First-principles data

Calculations on orthorhombic Cu$_{2}$FeS$_{4}$Si [Pmn2$_{1}$, No. 31] (at 600 K) with DFT (r2SCAN) yield a phonon frequency below which 50% of the heat is carried of 40 cm⁻¹ and a phonon frequency below which 90% of the heat is carried of 67 cm⁻¹. Calculations on corundum-type Co$_{4}$Nb$_{2}$O$_{9}$ (at 600 K) with r2SCAN+U yield a phonon frequency below which 50% of the heat is carried of 69 cm⁻¹ and a phonon frequency below which 90% of the heat is carried of 189 cm⁻¹. Calculations on triclinic copper aluminum selenide (CuAl$_{3}$Se$_{5}$) [P1, No. 1] (at 600 K) with DFT (r2SCAN) yield a phonon frequency below which 50% of the heat is carried of 31 cm⁻¹ and a phonon frequency below which 90% of the heat is carried of 59 cm⁻¹. Calculations on monoclinic niobium selenide (Nb$_{2}$Se) [C2/m, No. 12] (at 300 K) with DFT (r2SCAN) yield a phonon frequency below which 50% of the heat is carried of 70 cm⁻¹ and a phonon frequency below which 90% of the heat is carried of 150 cm⁻¹. With r2SCAN+rVV10, we obtain for orthorhombic barium indium gallium selenide (Ba$_{2}$InGaSe$_{5}$) [Cmc2$_{1}$, No. 36] (at 300 K) a phonon frequency below which 50% of the heat is carried of 35 cm⁻¹ and a phonon frequency below which 90% of the heat is carried of 110 cm⁻¹. With DFT (r2SCAN), we obtain for orthorhombic zinc beryllium sulfide (ZnBeS$_{2}$) [Pmn2$_{1}$, No. 31] (at 300 K) a phonon frequency below which 50% of the heat is carried of 55 cm⁻¹ and a phonon frequency below which 90% of the heat is carried of 155 cm⁻¹. With DFT (r2SCAN), we obtain for tetragonal magnesium cadmium zinc oxide (Mg$_{6}$CdZnO$_{8}$) [P4/mmm, No. 123] (at 600 K) a phonon frequency below which 50% of the heat is carried of 75 cm⁻¹ and a phonon frequency below which 90% of the heat is carried of 318 cm⁻¹. With DFT (r2SCAN), we obtain for monoclinic O$_{5}$SiSnSr [C2/c, No. 15] (at 300 K) a phonon frequency below which 50% of the heat is carried of 82 cm⁻¹ and a phonon frequency below which 90% of the heat is carried of 274 cm⁻¹. With r2SCAN+rVV10, we obtain for rhombohedral cesium platinum selenide (CsPt$_{2}$Se$_{3}$) [R$\bar{3}$m, No. 166] (at 600 K) a phonon frequency below which 50% of the heat is carried of 34 cm⁻¹ and a phonon frequency below which 90% of the heat is carried of 143 cm⁻¹. With DFT (r2SCAN), we obtain for Mg3(BO3)2 [Pnnm] (at 300 K) a phonon frequency below which 50% of the heat is carried of 126 cm⁻¹ and a phonon frequency below which 90% of the heat is carried of 259 cm⁻¹. Calculations on hexagonal La3CuSnSe7 [P6_3] (calculated at 600 K) with r2SCAN+rVV10 yield a phonon frequency below which 50% of the heat is carried of 29 cm⁻¹ and a phonon frequency below which 90% of the heat is carried of 72 cm⁻¹. Calculations on monoclinic Cd$_{2}$Se$_{3}$TeZn$_{2}$ [C2, No. 5] (at 300 K) with r2SCAN+rVV10 yield a phonon frequency below which 50% of the heat is carried of 28 cm⁻¹ and a phonon frequency below which 90% of the heat is carried of 79 cm⁻¹.